{"compound": "4H-SiC", "system": "complex formed by sulfur incorporated on the carbon sublattice and an interstitial fluorine atom, 4H polytype, charge -1, on the C site with 4 Si at 1.88 to 1.90 Å, atom: S with 4 Si at 2.20 to 2.30 Å and 1 F at 2.32 Å, part of the defect", "method": "PBEsol ΔSCF on r2SCAN geometries", "remark": "such values missed their lab check, which had only other elements", "core-level S 2p binding-energy shift (relative to S on C's site at charge +2) [eV]": -1.88}
{"compound": "OH-covered a-HfO₂ with 6.7 OH nm⁻²", "system": "reaction O-H* + Ta(NtBu)(NEt2)3 → O-Ta(NtBu)(NEt2)2* + HNEt2 (first ligand exchange), lateral cell area of 1.19 nm²", "method": "r2SCAN+rVV10", "remark": "not checked against measurements; one patch of a glass that a learned potential made", "adsorption energy before reaction (negative if bound) [eV]": -1.73, "reaction energy (from the separated reactants to the separated products, at the best site found) [eV]": -2.03}